Computed values

crystal & system & functional & remark & result \\
\hline
aqueous species MoCl$_3$(OH)(H$_2$O)$_2$⁻ & octahedral, S = 3/2 & ωB97M-V/SMD//B3LYP-D4 with no outer waters & - & highest occupied molecular orbital (HOMO) energy -7.563 eV; lowest unoccupied molecular orbital (LUMO) energy (state may be diffuse) 0.572 eV; solvation energy from a continuum solvent model -329.7 kJ mol⁻¹; electric dipole moment with respect to the center of mass 14.35 D \\
Si dangling bond (backed by three O) with added O near the interface of SiO2 on the polar faces of 4H-SiC & depth 4.6 Å from interface 1 into amorphous SiO$_2$, 4H-SiC Si face (0001) & TASK & one site in one model; a lower structure may be missing; the passivant also bonds to other atoms; the same calculation in HSE06 missed its lab check & E(0/-1) − E$_V$ in terms of the 4H-SiC valence band edge 0.27 eV \\
4H-SiC(0001), with one H on each top Si atom, after adsorbing 4.1 H per nm² & removal of one surface atom as CH4(g), 0.98 nm² surface cell & HSE06//r2SCAN+rVV10 & not checked against measurements; a rebuilt layer, which a real surface needn't reach; an upper bound; on the hexagonally stacked one of this polytype's two terraces & E$_{removal}$ (easiest site found, any ligands from the surface) 1.67 eV \\
gas-phase dissociative ionization e⁻ + AlH2(OSiMe3) → AlH2 + OSiMe3⁺ (rearranged) + 2 e⁻ & - & ωB97M-V//ωB97X-D3(BJ) & not checked against measurements & E$_{th}$ (thermochemical, 0 K) 11.77 eV \\
monoclinic HfO$_2$ & N dopant on an O site paired with a C dopant on an O site, most favourable atomic arrangement for each defect charge & HSE06 & not checked against measurements & change in charged-state formation energy at E$_F$ = VBM, q = +1, hydrostatic ΔV/V = -1.5% 18 meV; change in charged-state formation energy at E$_F$ = VBM, q = +1, hydrostatic ΔV/V = +1.5% -31 meV; change in defect formation energy at -2% biaxial strain in the (001) plane for charge state +1, with the Fermi level at the VBM -141 meV; change in defect formation energy at +2% biaxial strain in the (001) plane for charge state +1, with the Fermi level at the VBM 67 meV; ΔE$_f$ (q = +1, E$_F$ = E$_{VBM}$) at -1% strain under uniaxial stress along [100] 7 meV; ΔE$_f$ (q = +1, E$_F$ = E$_{VBM}$) at +1% strain under uniaxial stress along [100] -11 meV \\
freestanding ZrO$_2$ membrane with (001) faces and 6 cation layers, derived from the polar oIII polymorph (Pca2_1) & 2 adsorbed H$_2$O per face in a 27 Å² cell, negative face given 1 H⁺ taken from the positive face, polar direction c & r2SCAN on r2SCAN+rVV10 geometries & not checked against measurements; sensitive to the arrangement of H & vacuum level offset ΔE$_{vac}$ (positive polar face minus negative polar face) 0.50 eV \\
melt-quenched Ta$_2$N film of about 10 Å thickness between two fcc Ir(111) crystals & lowest-energy of 3 small cells, bottom to top, close-packed rows parallel, twin-related leads & r2SCAN + Landauer transport & this method missed its lab check on sharp joins of pure metals; a learned potential made the glass & RA product 3.51 fΩ m²; mean electron reflectivity 87.0 %; Landauer conductance divided by cross-sectional area 0.2480 ×10¹⁵ S/m² \\
amorphous-phase SiO$_2$ & reaction Si-O + HF → Si-F + H-O of one molecule with one Si-O bond, one bond selected for low E$_{TS}$, r = 1.63 Å, CN(attacked Si) = 4 O, CN(leaving O) = 2 Si, θ(Si–O–Si) = 125° & transition-state theory on r2SCAN+rVV10 & not checked against measurements; a learned potential made the glass; no tunnelling or back reaction & log10 of the pre-exponential factor in s⁻¹ at 900 °C, including the zero-point contribution 12.2 \\
amorphous In-Zn-O with In:Zn = 1:3 & Zn atom (bonded to 4 O; 3.89 Å from the defect) at an O vacancy (charge +2; the missing O was bonded to 1 In and 3 Zn; nearest metals Zn at 1.7 Å, In at 2.0 Å, Zn at 2.6 Å, Zn at 3.1 Å and Zn at 3.2 Å) & LAK on r2SCAN geometries & such values missed their lab check; a learned potential made the glass & C_Q(⁶⁷Zn) 30.1 MHz \\
dissociation of adsorbed SiBr$_2$I$_2$ into SiBr$_2$I* and I* on Si-terminated C54 TiSi$_2$(111) & - & r2SCAN+rVV10//rev-vdW-DF2 & the same calculation in rev-vdW-DF2 missed its lab check & forward activation barrier from the adsorbed reactant 0.29 eV; TS energy vs. gas-phase reactant -0.35 eV \\
gaseous (1,5-cyclooctadiene)dimethylplatinum (PtMe2(cod)) & Pt atom (bonded to 6 C), one molecule in free space & PBEsol ΔSCF on r2SCAN+rVV10 geometries & its lab check passed, but lacked some of these elements; its calibration, in a metal, may not carry over; less sure for a transition metal in a compound & Pt 4f7/2 binding energy (referenced to the vacuum level, calibrated to one measured line) 78.00 eV \\
amorphous Si3N4 with 4.3 NH2 and 4.3 NH per nm² & bis(acetylacetonato)dioxomolybdenum adsorbed on a full inhibitor layer of acetylacetone (enol) (bound by Hacac + NH2* → C5H7O2* + NH3; 3.4 per nm²), less one molecule per cell,, 1.16 nm² cell, gas at 10 Pa & transition-state theory on optB88-vdW//r2SCAN+rVV10 & not checked against measurements; crowded by its periodic images; one patch of a glass that a learned potential made; the slab has a lower form; with estimated vibrations & log10 θ$_{eq}$ of the intact molecule at 250 °C, neglecting reactions -2.6 \\